Calculated properties

chalcopyrite copper aluminium disulphide, Mo substituting for Cu (Mo_Cu), site fraction 1/8 / HLE16 / net spin moment of the cell: 4.999 μB / largest spin moment on one atom: 3.883 μB
CaLaPTe in R3m / HSE / computed band gap: 1.37 eV
WMoS2Te2, neutral S-on-Te antisite (next to 2 Mo and 1 W) in a sheet, 36-atom cell, from the pure elements / PET-OMat-S (machine-learned potential) / defect formation energy: -1.26 eV
AlB2P3 in Pmm2, Ge substituting for Al, 1 in 8 / DFT-LDA (remark: doubtful: it includes the strain energy of another functional's geometry) / substitution energy: 1.06 eV
Ga3Rh2Ru(10-10) surface in P-3m1, 11.0 Å slab / r²SCAN / surface energy: 2.02 J/m2
ZnCd5Se5Te in P1 / HSE / computed widest gap near the Fermi level: 1.552 eV / computed gap between filled and empty levels: 1.552 eV
Ta4NbVN6 in P-6, neutral V-on-Ta antisite (site 1 of 3), 36-atom cell, from the pure elements / r²SCAN / defect formation energy: 0.37 eV
AlCu4(100) surface in P2_1/m, 8.4 Å slab / r²SCAN / surface energy: 1.75 J/m2